[ωB97M-V//ωB97X-D3(BJ)] the product complex of the gas-phase abstraction Cu(acac)2 + OH → Cu(CH3C(O)CHC(CH2)O)(acac) + H2O, triplet; acac: acetylacetonate (remark: not checked against measurements): enthalpy at 298 K relative to the separated reactants = -122.7 kJ/mol
[CCSD(T)//PBE0-D3(BJ)] gas-phase reaction Ga(NMe2)3 + H2S → Ga(NMe2)2(SH) + HNMe2 (remark: not checked against measurements): reaction enthalpy at 298 K = -53.3 kJ/mol
[HSE] quartz (SiO2) (space group P3_221), Os(Si) defect, net spin 0 μB at charge 0 and 1 μB at charge -1, in a metastable form at charge -1 (remark: the spin is unsure; a lower electronic state was found; such values missed their lab check): emission width at 0 K (hole capture at charge -1) = 0.60 eV
[r²SCAN-D4//ωB97X-D3(BJ)] gaseous GeFI2, name: fluorodiiodogermyl radical (remark: not checked against measurements; probably a little low, as the bonds to iodine come out too short): vertical electron affinity = 2.85 eV, anion vertical detachment energy = 3.88 eV
[r²SCAN] N_O defect in a-In-Ga-Zn-O with a cation ratio of In:Ga:Zn = 3:1:1, at an O site originally bonded to In at 2.12 Å, In at 2.24 Å, In at 2.34 Å, In at 2.37 Å, Fermi level at the conduction band minimum, against ½N2 and ½O2 (remark: a learned potential made the glass; not checked against measurements, and a related check on crystals missed; a single hole may be bound too weakly; one site in one model): formation energy (charge 0) = 4.81 eV
[GGA-PBEsol] La,F-codoped polar orthorhombic Hf0.5Zr0.5O2 (Pca2₁) with La on 6.25% of cation sites and F on 3.12% of anion sites, stress-free, one quasi-random Hf15Zr15La2O62F2 cell, single domain, axis 1 the long one and 3 along the polarization as counted from fluorite (remark: not checked against measurements): piezoelectric constant d33 = -2.5 pm/V, piezoelectric constant d31 = -3.2 pm/V, piezoelectric constant d32 = -1.7 pm/V, piezoelectric constant d15 = -3.3 pm/V, piezoelectric constant d24 = 9.6 pm/V, piezoelectric constant d33,f of a clamped film (along c) = -4.08 pm/V
[r²SCAN] an extra Al atom in amorphous Hf41Si11N48, relaxed from the largest voids, mean over sites (remark: not checked against measurements; a learned potential made the glass): solution energy (against bulk Al) = 0.59 eV
[rev-vdW-DF2] (0001)-oriented β-Si3N4 with 6.0 NH2 and 6.0 NH surface species per nm², band of the N-H stretch of weakly hydrogen-bonded NH bonded to two Si (2 modes per cell) at the reacting site before the step N-H* + Si(nPr)Cl3 → N-Si(nPr)Cl2* + HCl, 1.5 nm² cell (remark: not checked against measurements): infrared intensity (per cell, field normal to the surface) = 25 km/mol
[B2GP-PLYP-D3(BJ)//ωB97X-D3(BJ)] gas-phase dissociation TiCl3(NMe2) → TiCl2(NMe2) + Cl (remark: not checked against measurements): bond dissociation energy at 0 K = 4.32 eV
[HSE06-D3(BJ)//r²SCAN+rVV10] bare (100)-oriented Si0.5Ge0.5 surface reconstructed into a p(2×2) pattern of tilted dimers, reaction SiH2Cl2 → SiH2Cl* + Cl*, 1.22 nm² cell (remark: r2SCAN+rVV10 missed its lab check on barriers; a lower path may exist; one random arrangement of the alloy): transition-state energy (relative to the separated reactants) = -0.49 eV
[B2GP-PLYP-D3(BJ)//ωB97X-D3(BJ)] the gas-phase ion-pair formation e⁻ + PhOMe → C7H7O⁺ (SMILES [CH2]Oc1ccccc1) + H⁻ + e⁻, parent molecule: anisole (remark: not checked against measurements): thermochemical threshold energy at 0 K = 10.41 eV
[r²SCAN ΔSCF on r²SCAN+rVV10 geometries] hydroxyl-covered monoclinic HfO2(-111) with OH densities of 2.3 nm⁻² (terminal) and 2.3 nm⁻² (bridging), Hf atom (in C4H11HfN2; bonded to 2 N and C, and to 2 O of the surface) of the adsorbed product of the step O-Hf(NMe2)3* → O-Hf(NMe2)(NMeCH2)* + HNMe2 (earlier: Hf(NMe2)4 binds at O-H and loses NMe2 as HNMe2), coverage 0.76 per nm² (remark: its lab check passed, but had no case like this; the product may have lower forms; less sure for a transition metal in a compound): core-level Hf 4f7/2 binding-energy shift (relative to the substrate's own line) = -0.87 eV, initial-state part of the Hf 4f7/2 shift (relative to the substrate's own line) = -0.86 eV, final-state (screening) part of the Hf 4f7/2 shift (relative to the substrate's own line) = -0.01 eV
[transition-state theory on RPBE//r²SCAN+rVV10] adsorbate-free Ge(001)-(2×1), reaction AsH2C(CH3)3(g) → AsHC(CH3)3* + H* (dissociative adsorption) at neighbouring atoms of two dimers in one row (bare Ge and bare Ge), 2.56 nm² cell (remark: r2SCAN+rVV10 missed its lab check on barriers): log10 of the rate constant of crossing the barrier in s⁻¹ (from the adsorbed state, 300 °C) = 7.5, log10 of the rate constant of crossing the barrier in s⁻¹ (from the adsorbed state, 400 °C) = 8.3, log10 of the rate constant of crossing the barrier in s⁻¹ (from the adsorbed state, 500 °C) = 8.9
[LAK ΔSCF on r²SCAN geometries] am-InGaZnO4, O atom (neighbours Ga at 1.86 Å (which has 3 O), In at 2.10 Å (6 O), In at 2.25 Å (6 O); 2.81 Å from the defect) at interstitial H (charge -1; as H on metal; nearest metals Ga at 1.6 Å, Zn at 2.9 Å, Ga at 3.2 Å, In at 3.2 Å and Ga at 3.3 Å) (remark: not checked against measurements; a learned potential made the glass; usually not the lowest form at this charge; without the cell's charged background, about 0.2 eV higher per unit of positive charge): core-level O 1s binding-energy shift (relative to its element's mean in the defect-free film) = -0.60 eV
[ωB97M-V/SMD//B3LYP-D4 with no outer waters] aqueous conversion of [MoO3Cl]⁻ (tetrahedral, singlet) to [MoO2Cl(OH)2(H2O)]⁻ (octahedral, singlet), balanced by liquid water (remark: not checked against measurements): standard Gibbs energy change at 25 °C = 25.0 kJ/mol
[ωB97M-V//ωB97X-D3(BJ)] anion dissociation (GeFBr2⁻ → GeFBr + Br⁻, gas phase) (remark: not checked against measurements): dissociation energy at 0 K = 1.83 eV
[PBE0-D3(BJ)//ωB97X-D3(BJ)] the gas-phase dissociative electron attachment e⁻ + MoCpH(CO) → MoH(CO) + Cp⁻ (remark: not checked against measurements): thermochemical threshold energy at 0 K = 2.16 eV
[r²SCAN+rVV10] layered Al-doped Pca2₁ HfO2, Al on 6.25% of cation sites filling adjacent cation planes ⊥ b in turn, with compensating vacancies on 1.56% of O sites, stress-free, Hf30Al2O63 cell: effective coordination number of Al = 5.2, mean bond length of Al = 1.914 Å, effective coordination number of Hf = 6.6, mean bond length of Hf = 2.122 Å, effective coordination number of O = 3.3, mean bond length of O = 2.106 Å
[r²SCAN+rVV10] rearranged bare β-Ga2O3(010) after hydrogen adsorption to a coverage of 7.3 nm⁻², reaction 1/2 H2(g) → H(surface), 1.37 nm² cell (remark: not checked against measurements; a rebuilt layer, which a real surface needn't reach): mean reaction energy (from zero up to this coverage) = -0.66 eV, mean reaction energy (from 2.9 per nm² up to this coverage) = -0.62 eV
[CCSD(T)//ωB97X-D3(BJ)] gaseous Nb(SH)4, name: tetrakis(sulfanyl)niobium (remark: not checked against measurements): vertical ionization energy = 7.71 eV, adiabatic ionization energy = 7.27 eV, vertical electron affinity = 1.54 eV
[r²SCAN + Boltzmann transport with a constant mean free path] NbHg3F6 (space group P-31m), r2SCAN structure (remark: not checked against measurements; without dispersion, so weakly bound layers or chains may lie too far apart): transverse orbital magnetoresistance Δρ/ρ (averaged over three axes, with field times mean free path at 100 T nm) = 0.80 %, transverse orbital magnetoresistance Δρ/ρ (averaged over three axes, with field times mean free path at 1000 T nm) = 25 %, longitudinal orbital magnetoresistance Δρ/ρ (averaged over three axes, with field times mean free path at 100 T nm) = 0.10 %, longitudinal orbital magnetoresistance Δρ/ρ (averaged over three axes, with field times mean free path at 1000 T nm) = 2.6 %
[scalar-relativistic ωB97M-V] an isolated pair of neutral Ir atoms, lowest electronic state found, head-on collision, by centre-of-mass energy (remark: not checked against measurements; lacks spin-orbit coupling, which matters here): distance of closest approach (at 1 eV) = 1.825 Å, distance of closest approach (at 3 eV) = 1.756 Å, distance of closest approach (at 10 eV) = 1.621 Å, distance of closest approach (at 30 eV) = 1.446 Å, distance of closest approach (at 100 eV) = 1.222 Å, distance of closest approach (at 300 eV) = 1.005 Å
[r²SCAN + T-matrix and Boltzmann transport] zinc blende InP, Ge(P) defect, charge -1, no free-carrier scattering (remark: this method missed its lab check on dopants that give free carriers; the defect's scattering is probably a little low): threshold defect concentration (lowering the lattice thermal conductivity at 300 K by 10%) = 7.8e+18 cm⁻³, threshold defect concentration (lowering the lattice thermal conductivity at 300 K by 50%) = 1.6e+20 cm⁻³
[r²SCAN] AlRh (space group Pm-3m), freestanding 3.01-nm-thick (111)-oriented thin film, 35 atomic layers, both faces Al-terminated: density of states at the Fermi level = 0.225 states/(eV atom)
[ωB97M-V//ωB97X-D3(BJ)] Br atom loss from gaseous IrBr(CO) to form Ir(CO) (remark: not checked against measurements): bond dissociation energy at 0 K = 2.89 eV
[r²SCAN-D4//PBE0-D3(BJ)] gas-phase reaction GaH2Et → GaH3 + C2H4 (remark: not checked against measurements): reaction enthalpy at 298 K = 117.3 kJ/mol
[harmonic transition-state theory on optB88-vdW//rev-vdW-DF2] Al(N(CH3)2)3I* → Al(N(CH3)2)2I* + N(CH3)2* on the Al/Sc-terminated Al3Sc(111) surface (remark: the same calculation in rev-vdW-DF2 missed its lab check on barriers): log10 of the forward rate constant in s⁻¹ (200 °C) = 6.6, log10 of the forward rate constant in s⁻¹ (300 °C) = 7.8, log10 of the forward rate constant in s⁻¹ (400 °C) = 8.7, log10 of the backward rate constant in s⁻¹ (300 °C, per site at unit coverages) = 5.3
[r²SCAN] Cl-doped Σ7 (21-30)[0001] symmetric tilt grain boundary of hcp Ru, one solute atom per 0.61 nm² (remark: only its sign was checked against measurements; the host has moments that may be an artifact): Rice-Wang change in the work of separation per solute atom (negative if embrittling) (solute left where the cleavage finds it) = -4.44 eV, change in the work of separation per area (solute left where the cleavage finds it) = -1.17 J/m²
[HSE06 on r²SCAN geometries] ruthenium interstitial in amorphous Si2N2O, charge +2, Fermi level at mid-gap, mean over cells' lowest sites (remark: not checked against measurements; a learned potential made the glass; the guest binds to a flaw of the glass in some cells): solution energy (against a free Ru atom) = -0.88 eV
[ωB97M-V//ωB97X-D3(BJ)] gaseous GeCl3(SMe), name: trichloro(methanethiolato)germane (remark: not checked against measurements): vertical ionization energy = 9.83 eV, adiabatic ionization energy = 9.39 eV, vertical electron affinity = 0.26 eV, adiabatic electron affinity = 1.61 eV, anion vertical detachment energy = 3.29 eV
[r²SCAN] amorphous In-Ga-Zn-O (In:Ga:Zn = 3:1:2), Zn atom (bonded to 4 O; 2.32 Å from the defect) at interstitial H (charge +1; as a hydroxyl; nearest metals Zn at 2.3 Å, Zn at 2.4 Å, In at 2.6 Å, In at 2.6 Å and In at 2.8 Å) (remark: such values missed their lab check; a learned potential made the glass): quadrupole coupling C_Q of ⁶⁷Zn = -12.4 MHz, field-gradient asymmetry η = 0.48
[transition-state theory on PBE0-D3(BJ) with Lindemann falloff] gas-phase reaction Al(N(CH3)2)2(EtCp) → Al(cyclo[C(CH2CH2)CHCHCHCH])(N(CH3)2) + HN(CH3)2 (remark: the same calculation in ωB97M-V missed its lab check on main-group rates; a bond opens before this saddle, over an unknown barrier): log10 of an upper bound on the rate constant in s⁻¹ (300 °C, in 100 Pa of N2) = -0.4